DFT results

## Na2Mn3O4 in C2/m
r2SCAN+rVV10 results
magnetic moment: 0.00 Bohr magnetons per atom

## Fe2CoAs in P4/mmm
r2SCAN results
atomic volume: 12.5 Å3/atom